Within PET-OMat-S (machine-learned potential), AuIn4Ni (No. 123) is found to have an E_f of -0.19 eV atom⁻¹.
bismuth tantalate (No. 36) was studied in r2SCAN+D3(BJ)-ATM (remark: doubtful: it includes the strain energy of another functional's geometry), where its E_f equals -2.43 eV atom⁻¹.
Al4N3P (P3m1) was studied in HSE06, where its E_f equals -1.05 eV atom⁻¹.
Within GGA-PBEsol, Ba3Ga4O9 (R-3m) is found to have an E_f of -2.22 eV atom⁻¹.